{"formula": "RbNaCdCl4", "sg": "P21/m", "xc": "r2SCAN meta-GGA", "r²SCAN energy gap without spin-orbit interaction [eV]": 4.42}
{"formula": "CsNaReH9", "sg": "Pnma", "xc": "r2SCAN meta-GGA", "r²SCAN energy gap without spin-orbit interaction [eV]": 5.51}
{"formula": "Ac2 Li3 Se6 Y1", "sg": "C2/m, #12", "xc": "r2SCAN meta-GGA", "r²SCAN energy gap without spin-orbit interaction [eV]": 2.11}
{"formula": "Cl2 O2 Pb2 Zn1", "sg": "C2/m, #12", "xc": "r2SCAN meta-GGA", "r²SCAN energy gap without spin-orbit interaction [eV]": 2.95}
{"formula": "silver hexafluorotitanate", "sg": "P4₂/mnm, #136", "xc": "r2SCAN meta-GGA", "r²SCAN energy gap without spin-orbit interaction [eV]": 2.61}
{"formula": "copper(I) tetracyanoborate", "sg": "P4̄3m, #215", "xc": "r2SCAN meta-GGA", "r²SCAN energy gap without spin-orbit interaction [eV]": 3.46}
{"formula": "F4 K2 O2 W1", "sg": "C2/m, #12", "xc": "r2SCAN meta-GGA", "r²SCAN energy gap without spin-orbit interaction [eV]": 2.87}
{"formula": "Br1 Cu1 S3", "sg": "Pmna, #53", "xc": "r2SCAN meta-GGA", "r²SCAN energy gap without spin-orbit interaction [eV]": 1.52}